Calculated properties

Crystal & Space group & Theory & Result \\
\hline
monoclinic Mg$_{2}$NbN$_{3}$ & Cc, No. 9 & r²SCAN+rVV10 & total magnetic moment per atom 0.00 μB per atom \\
rhombohedral LiPdH$_{2}$ & R$\bar{3}$m, No. 166 & DFT (r2SCAN) & crystal density 5.41 g/cm3; energy above the convex hull of competing phases 123 meV per atom; cohesion energy 2.85 eV per atom; density of states at the Fermi energy 0.10 per eV per atom \\
monoclinic tellurium dioxide (TeO$_{2}$) & P2$_{1}$/c, No. 14 & DFT (r2SCAN) & electron DOS mass 0.86 m_e; minimum directional electron effective mass 0.37 m_e; heaviest principal electron mass 1.69 m_e; vertical energy gap from the conduction band edge to the next band up 0.55 eV; density of states effective mass of holes m$_{dh}$ 1.84 m_e; effective hole mass m$_{h}$* along the direction of smallest mass 0.86 m_e \\
Ca10O(PO4)6 & P-6 & DFT (r2SCAN) & mean atomic volume 12.9 Å³/atom \\
monoclinic BiCl$_{2}$F & P2$_{1}$/m, No. 11 & DFT (r2SCAN) & r2SCAN high-frequency relative permittivity 4.61 \\
monoclinic CsAlS$_{2}$ & C2/c, No. 15 & r²SCAN+rVV10 & total magnetic moment per atom 0.00 μB per atom \\
trigonal In$_{2}$ZrS$_{4}$Cl$_{2}$ & P$\bar{3}$m1, No. 164 & derived from a calculation of effective masses (r²SCAN on HSE06+D3's structure, without spin-orbit coupling) & electron effective mass averaged in the layer plane from r2SCAN 0.58 m_e \\
monoclinic Y$_{4}$N$_{2}$Te$_{3}$ & C2/m, No. 12 & DFT (r2SCAN) & mean atomic volume 25.4 Å³/atom \\
cubic LuYAu$_{2}$ & Fm$\bar{3}$m, No. 225 & DFT (r2SCAN) & mean atomic volume 22.3 Å³/atom \\
cubic ZrAu$_{2}$Cd & Fm$\bar{3}$m, No. 225 & PBEsol with the coupling to phonons & linear specific heat coefficient 5.68 mJ/(mol K²) \\
tetragonal Zr$_{3}$TiSb$_{2}$ & P$\bar{4}$m2, No. 115 & DFT (r2SCAN) & ρ(300 K) 31.4 micro-ohm cm \\
Cs2Te4O9 & R3m & DFT (r2SCAN) & ΔE$_{f}$ -1.18 eV per atom \\